Q: What does r2SCAN give for zinc tin arsenide (ZnSnAs2) in Pmm2, #25?
A: The E − E(I-42d ordering) is 3.094 meV atom⁻¹.

Task: estimate the HSE06 result for MgHgTe2 in Amm2, #38.
Answer: E − E(I-42d ordering) -2.419 meV atom⁻¹

Q: What does PET-OMat-S (machine-learned potential) give for In2GeS in Pmm2, #25?
A: The E − E(I-42d ordering) is 6.202 meV atom⁻¹.

Task: estimate the HSE06 result for In2SnSe in Pmm2 (remark: doubtful: it includes the strain energy of another functional's geometry).
Answer: E − E(I-42d ordering) 30.50 meV atom⁻¹

Task: estimate the TM result for BeSiSb2 in Aem2, #39.
Answer: E − E(I-42d ordering) 25.16 meV atom⁻¹

Task: estimate the PBEsol+D3(BJ) result for cadmium silicon arsenide (CdSiAs2) in Amm2, #38 (remark: doubtful: it includes the strain energy of another functional's geometry).
Answer: E − E(I-42d ordering) 137.1 meV atom⁻¹

Task: estimate the AM05 result for LiGaS2 in P-4m2 (remark: doubtful: it includes the strain energy of another functional's geometry).
Answer: E − E(I-42d ordering) 20.53 meV atom⁻¹

Task: estimate the HSE06 result for MgZnSe2 in Pmn21.
Answer: E − E(I-42d ordering) -0.122 meV atom⁻¹

Q: What does MS0 give for Mg2STe in P1?
A: The E − E(I-42d ordering) is 20.94 meV atom⁻¹.

Task: estimate the optB86b-vdW result for Al2PAs in R3m, #160 (remark: doubtful: it includes the strain energy of another functional's geometry).
Answer: E − E(I-42d ordering) 5.687 meV atom⁻¹

Task: estimate the r2SCAN result for CuInS2 in P1.
Answer: E − E(I-42d ordering) 36.78 meV atom⁻¹

Q: What does SevenNet-l3i5 (machine-learned potential) give for ZnGeP2 in Aem2?
A: The E − E(I-42d ordering) is 20.94 meV atom⁻¹.

Q: What does WC give for Al2PSb in Fdd2 (I-4 order)?
A: The E − E(I-42d ordering) is 0.000 meV atom⁻¹.

Task: estimate the MACE-MPA-0 (machine-learned potential) result for NiGaSe2 in Pmm2, #25 (remark: doubtful: it relaxed to a cell whose proportions differ from the given one's by over 8%).
Answer: E − E(I-42d ordering) 14.88 meV atom⁻¹

Q: What does PBEsol give for magnesium germanium phosphide (MgGeP2) in P-4m2, #115?
A: The E − E(I-42d ordering) is 67.36 meV atom⁻¹.

Task: estimate the r2SCAN result for AGSe (AgGaSe2) in Pmn2_1, #31 (remark: doubtful: it includes the strain energy of another functional's geometry).
Answer: E − E(I-42d ordering) 88.81 meV atom⁻¹

Task: estimate the PBEsol+D3(BJ) result for silver aluminium sulfide (AgAlS2) in Ama2, #40 (remark: doubtful: it includes the strain energy of another functional's geometry).
Answer: E − E(I-42d ordering) 97.72 meV atom⁻¹

Q: What does LDA give for AgZnTe2 in Amm2, #38 (remark: doubtful: it includes the strain energy of another functional's geometry)?
A: The E − E(I-42d ordering) is -5.113 meV atom⁻¹.

Q: What does WC give for copper aluminum telluride (CuAlTe2) in Pmn2_1, #31 (remark: doubtful: it includes the strain energy of another functional's geometry)?
A: The E − E(I-42d ordering) is 60.10 meV atom⁻¹.

Task: estimate the HSE06 result for Ga2SiSe in Pmm2 (remark: doubtful: it includes the strain energy of another functional's geometry).
Answer: E − E(I-42d ordering) 7.574 meV atom⁻¹

Q: What does r2SCAN give for HgSnAs2 in Cm, #8 (remark: doubtful: it includes the strain energy of another functional's geometry)?
A: The E − E(I-42d ordering) is 51.63 meV atom⁻¹.

Q: What does MACE-MPA-0 (machine-learned potential) give for Ta2Co2AlAs in Pmm2, #25?
A: The E − E(I-42d ordering) is -6.038 meV atom⁻¹.

Task: estimate the r2SCAN-L result for cadmium germanium phosphide (CdGeP2) in Cm, #8 (remark: doubtful: it includes the strain energy of another functional's geometry).
Answer: E − E(I-42d ordering) 156.9 meV atom⁻¹

Task: estimate the TM result for Ga2AsSb in Aem2, #39 (remark: doubtful: it includes the strain energy of another functional's geometry).
Answer: E − E(I-42d ordering) 1.098 meV atom⁻¹